Computed values

With r2SCAN+rVV10, we obtain for a single Hf adatom on Mg(0001) a distance to the nearest Mg atom (at the easiest hop's saddle) of 2.75 Å, a height above the clean surface's outermost atom (at the easiest hop's saddle) of 1.89 Å and a magnitude of its Hirshfeld spin moment (at the easiest hop's saddle) of 1.68 μB.